Calculated properties

Na2Y2(PO4)2(SO4) (space group Cc)
functional: r2SCAN
formation energy per atom: -2.7 eV per atom

BaSO4 (space group Pnma)
functional: r2SCAN
formation energy per atom: -2.5 eV per atom
experiment: formation enthalpy = -1464.4 kJ/mol (298 K)

hexagonal Ni2SbTe2 (space group P63/mmc)
functional: r²SCAN+rVV10
formation energy per atom: -0.3 eV per atom

In3AlP4 (space group P-43m)
functional: r2SCAN
formation energy per atom: -0.5 eV per atom

orthorhombic Ag3PSe4 (space group Pmn21)
functional: r²SCAN+rVV10
formation energy per atom: -0.1 eV per atom

trigonal Bi2Mg2Ba (space group P-3m1)
functional: r²SCANh
formation energy per atom: -0.8 eV per atom

tetragonal ZrZn4Cd11Te16 (space group I-42m)
functional: r²SCAN+rVV10
formation energy per atom: -0.5 eV per atom

orthorhombic FeMnLiO4 (space group Imma)
functional: r²SCAN+U
formation energy per atom: -1.9 eV per atom

TaRu6Ga5 (space group Cmmm)
functional: r2SCAN
formation energy per atom: -0.5 eV per atom

rhombohedral Rb2GeTeO6 (space group R3)
functional: r²SCAN+rVV10
formation energy per atom: -1.7 eV per atom

Rh7Pt5 (space group C2/m)
functional: r2SCAN
formation energy per atom: 0.0 eV per atom

orthorhombic Sm2BaO4 (space group Pnma)
functional: r2SCAN
formation energy per atom: -3.5 eV per atom